Calculated properties

compound  case  theory  remark  thermochemical threshold at 0 K [eV]
electron-impact ion-pair formation from gas-phase SiBr2I giving SiBr2⁺ and I⁻  -  B2GP-PLYP-D3(BJ)//ωB97X-D3(BJ)  not checked against measurements  7.73
gas-phase DEA reaction MoOCl3 + e⁻ → MoOCl2⁻ + Cl  -  B2GP-PLYP-D3(BJ)//ωB97X-D3(BJ)  not checked against measurements  1.37
gas-phase dissociative electron attachment e⁻ + SiMe(SiH3) → Si(SiH3) + CH3⁻  -  CCSD(T)//ωB97X-D3(BJ)  not checked against measurements  2.97
the gas-phase dissociative electron attachment e⁻ + RuCl → Ru + Cl⁻  -  r²SCAN-D4//ωB97X-D3(BJ)  not checked against measurements; includes a large, rough spin-orbit shift; an atom's spin-orbit lowering may be too small  0.19
electron ionization of gaseous CF3SH with neutral loss of CF3 to leave SH⁺ and 2 free electrons  parent molecule: trifluoromethanethiol  r²SCAN-D4//ωB97X-D3(BJ)  not checked against measurements  13.46
the gas-phase dissociative ionization e⁻ + Ni(C2Me2)(CO)3 → Ni(C2Me2)(CO)2⁺ + CO + 2 e⁻  C2Me2: 2-butyne  PBE0-D3(BJ)//ωB97X-D3(BJ)  not checked against measurements; the double hybrid and the other functionals disagree  7.65
gas-phase dissociative electron attachment e⁻ + tBuOH → (CH3)2COH + CH3⁻  parent molecule: tert-butanol  PBE0-D3(BJ)//ωB97X-D3(BJ)  not checked against measurements  3.50
the gas-phase dissociative electron attachment e⁻ + RhCp(C2Me2)(CO) → RhCp(C2Me2)⁻ + CO  C2Me2: 2-butyne  PBE0-D3(BJ)//ωB97X-D3(BJ)  not checked against measurements  0.78
dissociative (e,2e) reaction of gas-phase SeOBr leading to neutral SeO and the Br⁺ ion  -  CCSD(T)//ωB97X-D3(BJ)  not checked against measurements  13.41
dissociative (e,2e) reaction of gas-phase SOF2 leading to neutral SF2 and the O⁺ ion  -  PBE0-D3(BJ)//ωB97X-D3(BJ)  not checked against measurements  19.35
the gas-phase dissociative ionization e⁻ + RhMeCl → RhCl⁺ + CH3 + 2 e⁻  -  ωB97M-V//ωB97X-D3(BJ)  not checked against measurements  11.08
gas-phase dissociative ionization e⁻ + ZrF3(NMe2) → ZrF2(NMe2) + F⁺ + 2 e⁻  -  PBE0-D3(BJ)//ωB97X-D3(BJ)  not checked against measurements  23.93
the gas-phase ion-pair formation e⁻ + Zn(OAc)2 → Zn(OAc)⁺ + OAc⁻ + e⁻  -  ωB97M-V//ωB97X-D3(BJ)  not checked against measurements  9.23
the gas-phase dissociative ionization e⁻ + GaMe2(iPr) → GaMe2⁺ + iPr + 2 e⁻  -  CCSD(T)//ωB97X-D3(BJ)  not checked against measurements  8.87
electron-impact ion-pair formation from gas-phase GaCl2Br giving GaClBr⁺ and Cl⁻  -  B2GP-PLYP-D3(BJ)//ωB97X-D3(BJ)  not checked against measurements  8.48
gas-phase dissociative electron attachment e⁻ + GeCl3(OtBu) → GeCl3 + OtBu⁻  -  ωB97M-V//ωB97X-D3(BJ)  not checked against measurements  1.90